{"compound": "CsTlMgSnO4", "space_group": "No. 146", "method": "hybrid DFT (HSE06)", "computed bandgap [eV]": 4.21}
{"compound": "La4Ir2O9", "space_group": "No. 150", "method": "hybrid DFT (HSE06)", "computed bandgap [eV]": 3.22}
{"compound": "WS2 (tungsten(IV) sulfide)", "space_group": "No. 194", "experiment": "band gap = 1.3 eV (single crystal, p-type)", "method": "HSE06+D3", "computed bandgap [eV]": 1.29}
{"compound": "La2GeS", "space_group": "No. 166", "method": "hybrid DFT (HSE06)", "computed bandgap [eV]": 0.00}
{"compound": "SrWO4 (strontium tungsten oxide)", "space_group": "No. 36", "method": "hybrid DFT (HSE06)", "computed bandgap [eV]": 3.75}
{"compound": "Y2S3 (diyttrium trisulfide)", "space_group": "No. 166", "experiment": "Y2S3 (monoclinic, P21/m): band gap = 2.58 eV", "method": "evGW0", "computed bandgap [eV]": 3.95}
{"compound": "ordered Mg0.5Zn0.5Te", "space_group": "No. 115", "method": "hybrid DFT (HSE06)", "computed bandgap [eV]": 2.54}
{"compound": "Os2VAl", "space_group": "No. 225", "method": "DFT (r2SCAN)", "computed bandgap [eV]": 0.00}
{"compound": "Cs2NaLaH6", "space_group": "No. 225", "method": "hybrid DFT (HSE06)", "computed bandgap [eV]": 3.23}
{"compound": "MgFe2O4 (magnesium ferrite)", "space_group": "No. 91", "method": "hybrid DFT (HSE06)", "computed bandgap [eV]": 3.36}
{"compound": "MgB2N2", "space_group": "R-3m", "method": "DFT (r2SCAN)", "computed bandgap [eV]": 2.36}
{"compound": "Bi3Ge5BPoO18", "space_group": "No. 1", "method": "r2SCANh", "computed bandgap [eV]": 4.35}